DFT results

polar orthorhombic (Pca21) HfO2 with La on 6.25% of the cation sites and compensating vacancies on 1.56% of the O sites (clamped to the polar phase's (001) plane at +1% biaxial strain, in its own lowest orientation, one quasi-random Hf30La2O63 cell) was studied in r2SCAN+rVV10, where its effective coordination number of La equals 6.5, its mean bond length of La equals 2.392 Å, its effective coordination number of Hf equals 6.6, its mean bond length of Hf equals 2.132 Å, its effective coordination number of O equals 3.3 and its mean bond length of O equals 2.137 Å. Within r2SCAN+rVV10, monoclinic ZrO₂ (P21/c) alloyed with La and V at 3.12% and 3.12% of the metal sites, respectively (stress-free, one quasi-random Zr30LaVO64 cell) is found to have an effective coordination number of La of 6.6, a mean bond length of La of 2.351 Å, an effective coordination number of Zr of 6.6, a mean bond length of Zr of 2.138 Å, an effective coordination number of V of 4.5 and a mean bond length of V of 1.831 Å.